Calculated properties

compound, space group, theory, ΔHf [eV atom⁻¹]
At₂Cl, C2, rVV10, -0.41